First-principles data

compound  space group  functional  E_f [eV per atom]  expt.
SrMoO4  #141  DFT (r2SCAN)  -2.73  SrMoO4 (I41/a): formation enthalpy = -370 kcal/mol, or -2.67 eV/atom (298 K)